DFT results

With transition-state theory on ωB97M-V//r²SCAN+rVV10 (no better than guessing on published processes), we obtain for the initial uptake of tetrakis(ethylmethylamido)hafnium with no inhibitor on surface pair a-Si3N4 (NH2 at 4.3 nm⁻², NH at 4.3 nm⁻²) versus a-SiO2 (OH at 4.1 nm⁻²) (precursor pressure of 10 Pa) (remark: r2SCAN+rVV10 missed its lab check on sticking probabilities; first steps on ideal surfaces, not a film's selectivity; one patch of a glass that a learned potential made; the slab has a lower form; this approach missed its lab check on selectivity; uptake on SiO2 may be too high) a log10 of the relative uptake rate, Si3N4 vs. SiO2, at 150 °C of -0.1, a log10 of the relative uptake rate, Si3N4 vs. SiO2, at 250 °C of -1.3 and a log10 of the relative uptake rate, Si3N4 vs. SiO2, at 350 °C of -2.5.